At the HISS level, TiRh5 (Cmmm) shows a volume of 13.6 Å³/atom.
At the DFT-r2SCAN level, RbCo2P2 (I4/mmm) shows a lowest optical phonon at the zone centre (negative if imaginary) of 86.50 cm⁻¹.
At the WC level, SnGe7Si4 (P1) (remark: doubtful: it includes the strain energy of another functional's geometry) shows an energy of formation of 0.04 eV/atom.
According to DFT-PBEsol, Ti3InSi2 (P4/mmm) has an energy of formation of -0.48 eV/atom.
At the DFT-HSE06 level, Cd2Hg3Se5 (R3m) shows a computed smallest direct gap of 0.354 eV.
At the DFT (LDA) level, CsLiSe (P4/nmm) shows an energy of formation of -1.39 eV/atom.
At the DFT-r2SCAN level, Pb2Cd2SeTe3 (Pm) shows an energy of formation of -0.51 eV/atom.
According to DFT (LDA), GaAl3As2Bi2 (P3m1) (lattice parameters set to GaAl3As2Sb2 values) has a density of states within about 0.2 eV of the Fermi level of 0.058 states/eV per atom.
According to PET-OMAD-S+D3(BJ) (machine-learned potential), In2GaAl3Sb6 (P-4m2) (remark: without LO-TO splitting) has a top optical phonon of 329 cm-1.
According to DFT-r2SCAN, Zr2MoTiSi4 (Pm) has a volume of 16.0 Å³/atom.
At the BEEF-vdW level, VSeTe (C2/m) (remark: doubtful) shows an energy of formation of -0.47 eV/atom.
According to PBEsol+DMFT, Ba2V2Se2OF2 (I4/mmm) ([100] axis strained uniaxially by -0.75%) (remark: not the ground state) has a largest lasting moment of a d shell in the paramagnet of 2.906 μB and a largest instantaneous moment of a d shell of 3.010 μB.
At the DFT-r2SCAN level, PtRh (P4/mmm) shows a volume of 14.5 Å³/atom.
At the DFT-PBEsol level, SrLaSi2 (Pmc21) shows a bulk modulus of 60 GPa.
At the AK13 level, WMo2S4Te2 (Cm) (+2% uniaxial strain along [010]) shows a computed smallest direct gap of 1.210 eV.
At the DFT-r2SCAN level, Mg2IrAl3 (R-3m) shows a density of 5.366 g/cm³, a mean distance to the nearest neighbour of 2.706 Å, a lattice constant a of 5.257 Å, a lattice constant c of 12.48 Å and a mean distance from the Ir site to its 6 nearest neighbours of 2.575 Å.